Within DFT-r2SCAN, orthorhombic MgV2O5 (space group #63) (applied [001]–[100] shear of +2.25%) is found to have a net magnetic moment μ of 0.2 μB/atom. Within HSE06+D3, hexagonal krypton (Kr) (space group #194) is found to have a calculated bandgap energy of 8.6 eV. Experimentally, Kr (solid) has a band gap of 11.6 eV (between occupied and unoccupied single-particle bands). rhombohedral HfZrVTe6 (space group #146) was studied in vdW-DF, where its electronic density of states near the Fermi level (within about 0.2 eV) equals 0.500 states/eV per atom, its spin polarisation in the vicinity of the Fermi level equals 64.56 % and its largest single-site spin moment (m_max) equals 1.742 μB. Within RPA@PBEsol, orthorhombic VAg2 (space group #71) (remark: not the ground state; doubtful: it includes the strain energy of another functional's geometry) is found to have a formation energy of 0.3 eV per atom. orthorhombic Rh2Al3In3 (space group #26) (at a pressure of 2 GPa) was studied in DFT-r2SCAN, where its largest In–ligand distance in the first coordination shell equals 3.426 Å and its ΔV/V_0 equals -1.863 %. tetragonal BaSrTe2 (space group #123) was studied in RPA@r2SCAN, where its formation energy equals -2.0 eV per atom. Within GW (G0W0 from r2SCAN), K2TeBrCl5 (space group I4mm) (-1.2% uniaxial strain along [100]) is found to have a calculated minimum direct band gap of 4.293 eV. Within DFT-PBEsol, CaZn5O6 (space group P3m1) is found to have a volume of 13 Å³ per atom. Within DFT-PBEsol, hexagonal U3Fe2NiAl3 (space group #189) (remark: doubtful) is found to have a formation energy of -0.2 eV per atom. Within HSE12s, orthorhombic MnFe2CoNi (space group #42) ([010] axis strained uniaxially by +1%) is found to have a net magnetic moment μ of 2.5 μB/atom. tetragonal Ti2MnPt2CoAl2 (space group #115) was studied in DFT-PBEsol, where its volume equals 13 Å³ per atom. Within DFT-PBEsol, Ta2O5 (space group Pmmn) is found to have a largest Ta–ligand distance in the first coordination shell of 2.195 Å. Within DFT (LDA), monoclinic Au2AgSn6 (space group #12) is found to have an electronic density of states near the Fermi level (within about 0.2 eV) of 0.423 states/eV per atom. Zr2N2Te (space group Immm) was studied in SOGGA11, where its volume equals 19 Å³ per atom. beta-lithium nitride (applied [11-20]–[1-100] shear of +1.5%) was studied in DFT-r2SCAN, where its calculated minimum direct band gap equals 2.650 eV. trigonal Rb3Cs3Cd6AsP5 (space group #157) (-2.25% strain along [1-100], no Poisson relaxation) was studied in DFT-HSE06, where its calculated minimum direct band gap equals 0.841 eV, its elastic strain energy equals 5.000 meV atom⁻¹ and its uniaxial stress σ (positive in tension) equals -2.003 GPa. Within MACE-MPA-0 (machine-learned potential), YHfPt6 (space group Cmmm) (Cmmm order) is found to have a G_Hill of 91.19 GPa, a Young's modulus E in the Hill approximation of 239.7 GPa, an ω_max(Γ) of the simulation cell of 202.4 cm⁻¹, a ΔE relative to the P4/mmm configuration of 13.83 meV atom⁻¹, a VRH Poisson's ratio of 0.314 and a longitudinal wave speed c_L in a polycrystal of 4.381 km s⁻¹. Within HLE17, AlAu3O6 (space group C2/m) (-1% uniaxial strain along [010]) is found to have a calculated minimum direct band gap of 1.238 eV. tetragonal zinc selenate (ZnSeO4) (space group #88) ([100] axis strained uniaxially by +1.5%) was studied in rev-vdW-DF2, where its lowest photon energy hν with α ≥ 10 μm⁻¹ equals 3.481 eV, its R at 589 nm equals 14.22 %, its real part of the complex refractive index at 589 nm equals 2.211, its extinction coefficient k at 589 nm equals 0.001, its real part of the complex refractive index at 193 nm equals 2.118 and its extinction coefficient k at 193 nm equals 0.521. monoclinic Y2FeC2 (space group #12) (biaxially strained by +3% in the (001) plane) was studied in DFT-r2SCAN, where its net magnetic moment μ equals 0.2 μB/atom. Within vdW-DF2, rhombohedral NaLiPb2Cl6 (space group #146) is found to have a volume of 28 Å³ per atom. Within DFT-r2SCAN, TiGe2SiO8 (space group Cmmm) is found to have a volume of 9 Å³ per atom. Within MS2, tetragonal BaPt2Sb2 (space group #139) is found to have an electronic density of states near the Fermi level (within about 0.2 eV) of 0.447 states/eV per atom. rhombohedral Fe6ZnSi (space group #166) was studied in DFT-r2SCAN, where its electronic density of states near the Fermi level (within about 0.2 eV) equals 0.881 states/eV per atom, its spin polarisation in the vicinity of the Fermi level equals -59.63 % and its largest single-site spin moment (m_max) equals 2.625 μB.